compound; system; theory; remark; transition level above valence band of 4H-SiC (+1/0) [eV]; transition level below conduction band of 4H-SiC (+1/0) [eV]; transition level above valence band of amorphous SiO2 (+1/0) [eV]; transition level below conduction band of amorphous SiO2 (+1/0) [eV]
interstitial H near the interface of nitrided SiO2 on 4H-SiC(11-20); depth of 3.8 Å in amorphous SiO2 from interface 2, 1 N neighbor(s) in charge state +1, 1 Si neighbor(s) in charge state -1; HSE06; "one site in one model; one charge is only metastable; its depth differs with its charge; this method missed its lab check"; 3.77; -0.63; 6.34; 1.13